DFT results

formula, case, method, remark, energy of the proposed path's top relative to the gas-phase reactant [eV]
*O3 → *O2 + *O on Ru(0001) predosed with oxygen to 9.8 atoms nm⁻², surface cell area 1.02 nm², r²SCAN+rVV10//rev-vdW-DF2, the same calculation in rev-vdW-DF2 missed its lab check on clean surfaces' barriers; any barrier to entering the layer is left out; no saddle was found on the path, -3.03